Q: What does r2SCAN+rVV10 give for BCl3 on NH2-functionalized α-cristobalite SiO2(101) (4.9 NH2 per nm²) (molecularly adsorbed at 0.61 per nm²) (remark: the surface is metastable, as it has a lower form)?
A: The deformation energy of the surface is 0.58 eV, the adsorbate preparation energy is 1.36 eV, the interaction energy between the distorted adsorbate and distorted surface is -3.56 eV, the dispersion component of the adsorption energy from the nonlocal correlation functional is -0.28 eV, the ZPE change on adsorption is 0.03 eV and the ω_max of the adsorbate (harmonic) is 970 cm-1.